DFT results

compound; symmetry; system; functional; result
orthorhombic Ag6 Co5 Cu1; Cmmm; -; GGA-PBEsol; "density of states within about 0.4 eV of the Fermi level 1.081 states/eV per atom; spin polarisation near the Fermi level -73.91 %; shear modulus (Hill average) 50.78 GPa; Young's modulus (Hill average) 136.4 GPa; largest spin moment on one atom 1.831 μB; Poisson's ratio (Hill average) 0.343"
NiAs-type MgTe; P6_3/mmc; -0.5% strain applied along the [1-100] axis; HSE06; mean electron mass 0.27 m_e